r2SCAN on r2SCAN+rVV10 geometries run on clean (-111)-oriented monoclinic HfO2 surface, surface O atom (bonded to Hf, and to Hf of the adsorbate; 0.4 Å above the adsorbate-free surface's top heavy atom) beside the adsorbed product of the step HfCl3* → HfCl2* + Cl* (earlier: HfCl4 dissociates at its bond to Cl), coverage 0.76 per nm² (remark: the product may have lower forms) finished: ground-state Bader charge of O = -1.21 e, q_Bader(O) with the core hole (hole charge included) = -0.73 e
PBEsol ΔSCF on r2SCAN+rVV10 geometries run on bare Cu(111), C atom (bonded to 3 H and Al; one of 2 alike) of intact adsorbed AlMe2Cl, coverage 1.14 per nm² (remark: not checked against measurements) finished: C 1s core-level shift with respect to C bound to 3 H and Al in gaseous dimethylaluminum chloride, after addition of the adsorbate-free surface work function = -2.22 eV
rev-vdW-DF2 run on Ti(N(CH3)2)3Cp(NH) adsorbed on N/Ti-terminated TiN(100) finished: d_min(N–Ti), adsorbate N to surface Ti = 1.93 Å, d_min(C–Ti), adsorbate C to surface Ti = 2.66 Å, d_min(H–Ti), adsorbate H to surface Ti = 2.11 Å, max. Ti-N bond length (adsorbate) = 2.38 Å, max. C-N bond length (adsorbate) = 1.47 Å, max. Ti-C bond length (adsorbate) = 2.45 Å
ωB97M-V//ωB97X-D3(BJ) run on the gas-phase dissociative ionization e⁻ + HfCl(OMe)3 → HfCl(OMe)2 + OCH3⁺ (rearranged) + 2 e⁻ (remark: not checked against measurements) finished: 0 K thermochemical threshold energy = 12.32 eV
PBE0-D3(BJ)//ωB97X-D3(BJ) run on gaseous NH2I, name: iodoamine finished: IP_vert = 9.23 eV
r2SCAN run on 4H-SiC [P63mc], F on C's site next to P on C's site, 4H polytype, charge +1, C1 symmetry finished: length of the defect's F-Si bond = 1.631 Å, net spin magnetic moment = 1 Bohr magnetons
rev-vdW-DF2 on r2SCAN+rVV10 geometries run on amorphous Si36F8O68 representing fluorosilicate glass (SiOF) with 7 at.% F, reaction Si-O + H2O → Si-OH + H-O of one molecule with one Si-O bond, at one 1.62 Å bond picked for a low transition state, with the attacked Si bonded to 1 F and 3 O, and the leaving O to 2 Si at an angle of 135° to the bond (remark: the same calculation in r2SCAN+rVV10 missed its lab check on reaction energies; the glass is a bond-switching model) finished: ΔrE relative to the infinitely separated molecule and glass, negative if exoergic = -0.27 eV
r2SCAN+rVV10 run on a-SiO2 slab carrying 1.4 free OH per nm² of surface, etch step (*O)3SiF + HCl(g) → (*O)2SiClF + *OH (HCl breaking the Si-O back bond), at the Si that starts bonded to F at 1.58, O at 1.63, O at 1.63 and O at 1.65 Å, whose 1.65 Å bond breaks, 1.45 nm² cell (remark: one patch of a glass that a learned potential made; one site of one small amorphous model; other bonds change too; the surface is metastable, as it has a lower form) finished: vibrational zero-point correction to ΔE‡ with respect to the pre-reaction adsorption complex = 0.02 eV, zero-point correction to the barrier measured from the separated reactants = 0.08 eV, ΔZPE of reaction, from isolated reactants to product = 0.13 eV
rev-vdW-DF2 run on an adlayer of atomic Si on Co/Si-terminated CoSi(100), 1.17 nm² cell finished: φ (coverage 0.9 nm⁻²) = 4.87 eV, average net Bader charge on each adsorbate at 0.9 nm^-2 = 0.14 e, φ (coverage 2.6 nm⁻²) = 4.95 eV, average net Bader charge on each adsorbate at 2.6 nm^-2 = 0.16 e, φ (coverage 12.8 nm⁻²) = 4.51 eV, average net Bader charge on each adsorbate at 12.8 nm^-2 = 0.08 e
r2SCAN+rVV10 run on a shorted capacitor of polar (Pca21) HfO2 (111) between N-ended MoN(0001) electrodes, 6 cation planes thick, NiAs-type MoN strained to fit the film, abrupt single-domain model, polarization counted from cubic fluorite, at the interface that the polarization points away from (remark: not checked against measurements; the electrode is strained by up to 5.9%; an electrode reconstructed) finished: areal number density of film O to electrode N contacts = 4.5 per nm², minimum O(film)–N(electrode) interatomic distance d_min = 1.33 Å, average O–N contact length (O in the film, N in the electrode) = 1.34 Å, areal number density of film Hf to electrode N contacts = 6.7 per nm², minimum Hf(film)–N(electrode) interatomic distance d_min = 2.42 Å, average Hf–N contact length (Hf in the film, N in the electrode) = 2.48 Å
r2SCAN + dilute-defect thermodynamics run on MoAl5 [R-3c], aluminum self-interstitial (Al_i) (remark: not checked against measurements; a host atom left its site as it relaxed; may depend on the cell's size) finished: effective defect formation energy in the stoichiometric compound at low temperature = 4.68 eV
r2SCAN+rVV10 run on cluster of 4 Co atoms on Ru(0001) precovered with 0.25 ML of O at hcp sites in a (2×2) pattern, lowest form found, unreacted with the surface (remark: this method missed its lab check; a larger cell may hold a lower, longer shape; rests on an intact structure that is metastable against reacting with the surface; the slab's magnetism may be an artefact; the reference is hcp Co, though this method puts fcc lower) finished: energy per atom relative to the bulk metal = 0.89 eV
r2SCAN+rVV10 run on pristine W(110), reaction PhNMe2 → C8H10N* + H* (by C-H scission; PhNMe2 = N,N-dimethylaniline), 1.13 nm² cell (remark: not checked against measurements) finished: reaction energy from the separated reactants to the adsorbed products = -4.55 eV
DD-r2SCAN run on c-silicon, arsenic–nitrogen defect pair (As_Si–N_i), in its lowest form at each charge finished: minimum principal component of the elastic dipole tensor for q = 0 (positive = expansive) = 2.0 eV, intermediate principal elastic dipole component, charge 0 (sign convention: positive = expansive) = 2.4 eV, elastic dipole tensor, max. principal value (q = 0, > 0 for expansion) = 14.8 eV
RPBE//rev-vdW-DF2 run on loss of one H atom from adsorbed CH3C(O)O to the Ir(211) surface, leaving CH2C(O)O* and H* finished: activation energy (Ea) relative to the adsorbed reactant state = 1.80 eV
DD-PBE0 on HSE06 geometries run on beta-silicon nitride [P6_3/m], tantalum at an interstitial site (Ta_i), charge +3, spin 1, about S6 symmetry, nucleus: Si with 4 N at 1.72 to 1.75 Å, 4.55 Å from the atom with the most spin, mean of 6 alike finished: spin density integrated over the atom's Voronoi cell = 0.001 electrons